First-principles data

Calculations on a slab model of the (010) surface of TiPtSi2 (ca. 13 Å thick, in the ordered crystal's own setting, outermost Pt sites occupied by Ir) with LDA yield a WF of 5.01 eV.